Simulation summary

GdRh₅ [No. 191] | r²SCAN | σ_abs/V for a small spherical nanoparticle in water at λ = 400–700 nm 12 μm²/μm³ | σ_abs/V for a small spherical nanoparticle in water at λ = 700–1350 nm 3.1 μm²/μm³